According to r2SCAN meta-GGA, the (100) surface of zircon VScO4 has a valence band maximum below the vacuum level of 7.9 eV.
At the r2SCAN meta-GGA level, monoclinic La2OTe2 in No. 12 shows a K_0 of 40 GPa.
According to HSE06 hybrid DFT, Cu2BeGeS4 in Pmn21 has a net spin moment of 0.0 μ_B/atom.
According to HSE06 hybrid DFT, triclinic Ga24In7SbO48 in No. 1 has an average volume per atom of 11 Å^3/atom.
According to r2SCAN meta-GGA, orthorhombic MgP2 in No. 33 has a ρ_calc of 2.07 g/cc, an E_compound − E_competing phases of 63 meV per atom and a cohesive energy per atom of 3.31 eV/atom.
At the r2SCAN+rVV10 level, HgIn2Se4 in I-42m shows a ΔH_f of -0.6 eV/atom.
According to r2SCAN meta-GGA, ZnBeTe2 in Pna21 has a K_0 of 54 GPa.
At the r2SCAN meta-GGA level, the (20-21) surface of 211 MAX phase AlTa2C shows a surface energy per unit area of 2.4 J/m².